Computed values

formula; functional; remark; hopping rate per path in the easiest direction at 25 °C [s⁻¹]; hopping rate per path in the easiest direction at 100 °C [s⁻¹]; hopping rate per path in the easiest direction at 250 °C [s⁻¹]; hopping rate per path in the easiest direction at 400 °C [s⁻¹]
a single Ni adatom on one layer of pseudomorphic Ni on Cu(100); transition-state theory on RPBE with PBEsol's prefactor; "not checked against measurements; the added element's arrangement is assumed"; 0.0044; 4.6; 12000; 1e+06